Mo(110) (bare) versus SiOCH, represented by methylated amorphous SiO2 with 2.8 Si–CH3 and 1.4 OH per nm², initial uptake of MoCl5 after the inhibitor aniline (100 Pa; a layer with a one-molecule gap in each cell wherever it stays), P_prec = 10 Pa
functional: transition-state theory on optB88-vdW//r2SCAN+rVV10 (no better than guessing on published processes)
remark: r2SCAN+rVV10 missed its lab check on sticking probabilities; first steps on ideal surfaces, not a film's selectivity; one patch of a glass that a learned potential made; the slab may have a lower form; this approach missed its lab check on selectivity; uptake on Mo(110) may be too high; uptake on SiOCH is rough
base-10 logarithm of the uptake rate on Mo(110) relative to SiOCH at 250 °C: 2.3
base-10 logarithm of the uptake rate on Mo(110) relative to SiOCH at 400 °C: 2.9
base-10 logarithm of the uptake rate on Mo(110) relative to SiOCH at 550 °C: 3.2